Q: What does r2SCAN+rVV10 give for the etch step (*Si)SiHCl2 + HF(g) + H2O(g) → *SiH + H2O(g) + SiHCl2F(g) (HF breaking the last Si-Si back bond, with H2O as the proton's relay) on Si(111), with one H on each top Si atom (1.15 nm² cell) (remark: not checked against measurements)?
A: The co-adsorption energy of both molecules before reaction (negative if bound) is -0.83 eV, the reaction energy (from the separated reactants to the separated products) is -1.13 eV, the reaction energy (from the separated reactants to the adsorbed products, before desorption) is -1.61 eV and the desorption energy of both gaseous products is 0.47 eV.

Task: estimate the ωB97M-V//r2SCAN+rVV10 result for the reaction O-WF5* + H2O + H2O → O-WF4(OH)* + HF + H2O (co-reactant's ligand exchange; following O-H* + WF6 → O-WF5* + HF; the grafted W is bonded to one O of the surface) on hydroxylated α-cristobalite SiO₂(101) with 4.9 single silanols per nm² (1.63 nm² cell) (remark: not checked against measurements).
Answer: co-adsorption energy of both molecules before reaction (negative if bound) -1.29 eV, reaction energy (from the separated reactants to the separated products) 0.07 eV, reaction energy (from the separated reactants to the separated products, at the best site found) -0.05 eV, reaction energy (from the separated reactants to the adsorbed products, before desorption) -1.20 eV and desorption energy of both gaseous products 1.27 eV